{"compound": "ZrVCu2Sn4", "space_group": "P4mm, #99", "system": "cell parameters taken from ZrVCu2Ge4", "method": "GGA-PBEsol", "mean distance to the nearest neighbour [Å]": 2.554, "mean distance from the Sn site to its first shell of neighbours [Å]": 2.698}
{"compound": "YbIn2O4", "space_group": "C2/m, #12", "system": "cell parameters taken from YbFe2O4", "method": "r²SCAN", "mean distance to the nearest neighbour [Å]": 1.978, "mean distance from the In site to its 5 nearest neighbours [Å]": 2.038}
{"compound": "rock-salt tantalum monocarbide", "system": "uniaxially strained by +1.6% along [110], zero transverse strain", "method": "r²SCAN", "mean distance to the nearest neighbour [Å]": 2.231, "shortest distance from Ta to its first shell of neighbours [Å]": 2.231, "longest distance from Ta to its first shell of neighbours [Å]": 2.249}
{"compound": "Pt3Au3NiSn", "space_group": "Amm2, #38", "system": "cell parameters taken from Pd3Pt3NiSn", "method": "r²SCAN", "mean distance to the nearest neighbour [Å]": 2.709, "mean distance from the Au site to its 12 nearest neighbours [Å]": 2.784}
{"compound": "Cs2La2Bi2S", "space_group": "I4/mmm, #139", "system": "cell parameters taken from Cs2Lu2Bi2S", "method": "r²SCAN", "mean distance to the nearest neighbour [Å]": 3.145, "mean distance from the La site to its 2 nearest neighbours [Å]": 2.590}
{"compound": "Mg2Pb3GeSn2S8", "space_group": "C2/m, #12", "system": "cell parameters taken from Mg2Pb3GeSn2Se8", "method": "HSE06", "mean distance to the nearest neighbour [Å]": 2.891, "mean distance from the S site to its 6 nearest neighbours [Å]": 2.961}
{"compound": "UCu2P2O10", "space_group": "C2/m", "system": "+3% biaxial strain in the (010) plane, other dimensions held", "method": "GGA-PBEsol", "mean distance to the nearest neighbour [Å]": 1.659, "shortest distance from O to its first shell of neighbours [Å]": 1.525, "longest distance from O to its first shell of neighbours [Å]": 1.807}
{"compound": "CsDyO2", "space_group": "R-3m, #166", "system": "cell parameters taken from RbDyO2", "method": "GGA-PBEsol", "mean distance to the nearest neighbour [Å]": 2.441, "mean distance from the Cs site to its 6 nearest neighbours [Å]": 2.921}
{"compound": "FeCoPtPd", "space_group": "Pmmm, #47", "system": "cell parameters taken from FeCoPtNi", "method": "GGA-PBEsol", "mean distance to the nearest neighbour [Å]": 2.543, "mean distance from the Pd site to its 12 nearest neighbours [Å]": 2.564}
{"compound": "Al4B3As7", "space_group": "R3m, #160", "system": "cell parameters taken from Ga4B3As7", "method": "r²SCAN", "mean distance to the nearest neighbour [Å]": 2.214, "mean distance from the Al site to its 4 nearest neighbours [Å]": 2.381}
{"compound": "ZrCoSi", "space_group": "Pnma, #62", "system": "+2.4% (010) biaxial strain, out-of-plane dimension fixed", "method": "r²SCAN", "mean distance to the nearest neighbour [Å]": 2.473, "shortest distance from Si to its first shell of neighbours [Å]": 2.341, "longest distance from Si to its first shell of neighbours [Å]": 2.825}
{"compound": "CoNiCu6", "space_group": "P4/mmm, #123", "system": "cell parameters taken from NiPtCu6", "method": "r²SCAN", "mean distance to the nearest neighbour [Å]": 2.551, "mean distance from the Co site to its 12 nearest neighbours [Å]": 2.571}
{"compound": "SrCuSe2", "space_group": "Cmcm", "system": "+2.4% biaxial strain in the (001) plane, other dimensions held", "method": "r²SCAN", "mean distance to the nearest neighbour [Å]": 2.597, "shortest distance from Cu to its first shell of neighbours [Å]": 2.370, "longest distance from Cu to its first shell of neighbours [Å]": 2.440}
{"compound": "CaCu4As2", "space_group": "R-3m, #166", "system": "+3.6% shear deformation between [11-20] and [1-100]", "method": "r²SCAN", "mean distance to the nearest neighbour [Å]": 2.500, "shortest distance from As to its first shell of neighbours [Å]": 2.418, "longest distance from As to its first shell of neighbours [Å]": 2.464}
{"compound": "Rb2InBiCl6", "space_group": "R3, #146", "system": "cell parameters taken from K2InBiCl6", "method": "HSE06", "mean distance to the nearest neighbour [Å]": 2.852, "mean distance from the Rb site to its 6 nearest neighbours [Å]": 3.337}
{"compound": "HfNbCoSi2", "space_group": "C2/m", "system": "+3% biaxial strain in the (010) plane, other dimensions held", "method": "r²SCAN", "mean distance to the nearest neighbour [Å]": 2.447, "shortest distance from Si to its first shell of neighbours [Å]": 2.236, "longest distance from Si to its first shell of neighbours [Å]": 2.860}